Task: estimate the PBEsol result for SrFeCO2 (space group P4/mmm) (-4.5% strain along the [001] axis, no transverse cell relaxation).
Answer: mean distance to the nearest neighbour 2.016 Å, shortest distance from O to its first shell of neighbours 1.994 Å and longest distance from O to its first shell of neighbours 1.994 Å

Task: estimate the PBEsol result for WCrO6 (space group P2_1) ([001], [100] shear strain component = +1.8%).
Answer: mean distance to the nearest neighbour 1.714 Å, shortest distance from W to its first shell of neighbours 1.783 Å and longest distance from W to its first shell of neighbours 2.140 Å

Task: estimate the PBEsol result for Co2RuSi (space group Fm-3m) (on the lattice of Co2FeSi).
Answer: mean distance to the nearest neighbour 2.404 Å and mean distance from the Ru site to its 8 nearest neighbours 2.404 Å

Task: estimate the PBE result for a free-standing 2D crystal of ZrSnTe4 (+1.6% equibiaxial in-plane strain).
Answer: mean distance to the nearest neighbour 2.939 Å, height between the outermost atoms 3.528 Å, shortest distance from Te to its first shell of neighbours 2.928 Å and longest distance from Te to its first shell of neighbours 3.084 Å

Task: estimate the PBE result for a free-standing 2D crystal of W2Se3S (+1.2% equibiaxial in-plane strain).
Answer: mean distance to the nearest neighbour 2.491 Å, height between the outermost atoms 3.386 Å, shortest distance from W to its first shell of neighbours 2.424 Å and longest distance from W to its first shell of neighbours 2.567 Å

Task: estimate the PBEsol result for PbCdSSe (space group R3m) (at the lattice parameters of PbZnSSe).
Answer: mean distance to the nearest neighbour 2.729 Å and mean distance from the Cd site to its 3 nearest neighbours 2.638 Å

Task: estimate the PBEsol result for PdFe (space group Pm-3m) (on the lattice of CoFe).
Answer: mean distance to the nearest neighbour 2.422 Å and mean distance from the Pd site to its 8 nearest neighbours 2.422 Å

Task: estimate the PBEsol result for Zr5Al2C3 (space group R-3m) (on the lattice of Ti5Al2C3).
Answer: mean distance to the nearest neighbour 2.272 Å and mean distance from the Zr site to its first shell of neighbours 2.172 Å

Task: estimate the r2SCAN result for TiHf2NbSi8 (space group Pmm2) (on the lattice of TiTa2NbSi8).
Answer: mean distance to the nearest neighbour 2.497 Å and mean distance from the Hf site to its 10 nearest neighbours 2.729 Å

Task: estimate the PBEsol result for AgGeF6 (space group P-1) (at the lattice parameters of AgSnF6).
Answer: mean distance to the nearest neighbour 1.860 Å and mean distance from the Ge site to its 6 nearest neighbours 1.830 Å

Q: What does PBEsol give for a free-standing 2D crystal of VS2?
A: The mean distance to the nearest neighbour is 2.332 Å, the height between the outermost atoms is 2.961 Å, the lattice constant a is 3.121 Å and the mean distance from the V site to its 6 nearest neighbours is 2.332 Å.

Q: What does PBEsol give for a free-standing 2D crystal of SnGeSe2 (uniaxial strain of +3.2% in the sheet plane, transverse to the shortest primitive vector, no Poisson relaxation)?
A: The mean distance to the nearest neighbour is 2.597 Å, the height between the outermost atoms is 2.658 Å, the shortest distance from Se to its first shell of neighbours is 2.517 Å and the longest distance from Se to its first shell of neighbours is 3.154 Å.

Q: What does PBEsol give for Sc3Si6N11 (space group P4bm) (at the lattice parameters of Y3Si6N11)?
A: The mean distance to the nearest neighbour is 1.796 Å and the mean distance from the Sc site to its first shell of neighbours is 2.368 Å.

Task: estimate the PBE result for SiO2 (space group P6322) (+2.4% biaxial strain in the (10-10) plane, other dimensions held).
Answer: mean distance to the nearest neighbour 1.628 Å, shortest distance from Si to its first shell of neighbours 1.625 Å and longest distance from Si to its first shell of neighbours 1.637 Å

Q: What does PBE give for magnetite (Fe3O4) (space group Fd-3m) ((001) biaxial strain, ε∥ = +2.4%, ε⊥ = 0) (remark: not the ground state)?
A: The mean distance to the nearest neighbour is 2.004 Å, the shortest distance from Fe to its first shell of neighbours is 1.970 Å and the longest distance from Fe to its first shell of neighbours is 2.120 Å.

Q: What does PBE give for SnGeSe4 (space group I-4) ((001) biaxial strain, ε∥ = +1.5%, ε⊥ = 0)?
A: The mean distance to the nearest neighbour is 2.430 Å, the shortest distance from Sn to its first shell of neighbours is 2.591 Å and the longest distance from Sn to its first shell of neighbours is 2.591 Å.

Q: What does PBEsol give for a free-standing 2D crystal of SnSeTe (+2.4% equibiaxial in-plane strain)?
A: The mean distance to the nearest neighbour is 2.820 Å, the height between the outermost atoms is 3.317 Å, the shortest distance from Sn to its first shell of neighbours is 2.769 Å and the longest distance from Sn to its first shell of neighbours is 2.921 Å.

Q: What does PBEsol give for TaW2CN2 (space group Amm2) (on the lattice of VW2CN2)?
A: The mean distance to the nearest neighbour is 2.130 Å and the mean distance from the Ta site to its 6 nearest neighbours is 2.172 Å.

Task: estimate the PBE result for AgGa2S4 (space group I4/mmm) (remark: doubtful).
Answer: mean distance to the nearest neighbour 2.288 Å, lattice constant c 13.22 Å and mean distance from the Ga site to its first shell of neighbours 2.173 Å

Task: estimate the PBE result for Ta3Nb3C2N4 (space group Pm) ((010) biaxial strain, ε∥ = -1.5%, ε⊥ = 0).
Answer: mean distance to the nearest neighbour 2.080 Å, shortest distance from Ta to its first shell of neighbours 2.024 Å and longest distance from Ta to its first shell of neighbours 2.176 Å

Task: estimate the PBEsol result for NiS (space group Fm-3m) ((001) biaxial strain, ε∥ = +1%, ε⊥ = 0).
Answer: mean distance to the nearest neighbour 2.328 Å, shortest distance from Ni to its first shell of neighbours 2.328 Å and longest distance from Ni to its first shell of neighbours 2.351 Å

Task: estimate the r2SCAN result for a free-standing 2D crystal of ReWTe3S.
Answer: mean distance to the nearest neighbour 2.539 Å, height between the outermost atoms 4.107 Å, lattice constant a 6.629 Å, lattice constant b 12.49 Å and mean distance from the Re site to its first shell of neighbours 2.357 Å

Task: estimate the PBE result for a free-standing 2D crystal of Mo2SeS3 (-0.8% equibiaxial in-plane strain).
Answer: mean distance to the nearest neighbour 2.426 Å, height between the outermost atoms 3.479 Å, shortest distance from Se to its first shell of neighbours 2.538 Å and longest distance from Se to its first shell of neighbours 2.540 Å

Task: estimate the PBE result for Ba2TiTaO6 (space group P4/mmm) (+2% biaxial strain in the (100) plane, other dimensions held).
Answer: mean distance to the nearest neighbour 2.199 Å, shortest distance from Ba to its first shell of neighbours 2.825 Å and longest distance from Ba to its first shell of neighbours 3.024 Å

Task: estimate the PBEsol result for BaTiO3 (space group Pm-3m) (at the lattice parameters of PbTiO3).
Answer: mean distance to the nearest neighbour 2.123 Å and mean distance from the Ba site to its 12 nearest neighbours 2.773 Å

Q: What does PBE give for quartz-type GeO2 ((10-10) biaxial strain, ε∥ = +2%, ε⊥ = 0)?
A: The mean distance to the nearest neighbour is 1.769 Å, the shortest distance from Ge to its first shell of neighbours is 1.768 Å and the longest distance from Ge to its first shell of neighbours is 1.773 Å.

Task: estimate the PBEsol result for Au3Ag3Sn2 (space group Pmm2) (at the lattice parameters of Ni3Ag3Sn2).
Answer: mean distance to the nearest neighbour 2.745 Å and mean distance from the Au site to its 12 nearest neighbours 2.785 Å

Task: estimate the PBE result for WMo2Ni2 (space group C2/m) (+2% strain along the [100] axis, no transverse cell relaxation).
Answer: mean distance to the nearest neighbour 2.625 Å, shortest distance from Mo to its first shell of neighbours 2.623 Å and longest distance from Mo to its first shell of neighbours 3.052 Å

Q: What does PBEsol give for a sheet of LaScGeI2 (on the lattice of LaYGeI2)?
A: The mean distance to the nearest neighbour is 2.990 Å, the height between the outermost atoms is 6.901 Å and the mean distance from the Sc site to its 6 nearest neighbours is 2.933 Å.

Task: estimate the PBEsol result for W3GeSi5 (space group Cm) ((010) biaxial strain, ε∥ = -3%, ε⊥ = 0).
Answer: mean distance to the nearest neighbour 2.528 Å, shortest distance from Ge to its first shell of neighbours 2.555 Å and longest distance from Ge to its first shell of neighbours 2.622 Å

Q: What does PBE give for Co2Pd2SiGe (space group Pm) (on the lattice of Co2Ni2SiGe)?
A: The mean distance to the nearest neighbour is 2.278 Å and the mean distance from the Pd site to its 13 nearest neighbours is 2.613 Å.

Q: What does PBE give for CaMgH4 (space group P2_1/m) ((010) biaxial strain, ε∥ = -2.25%, ε⊥ = 0)?
A: The mean distance to the nearest neighbour is 1.991 Å, the shortest distance from Mg to its first shell of neighbours is 1.890 Å and the longest distance from Mg to its first shell of neighbours is 2.133 Å.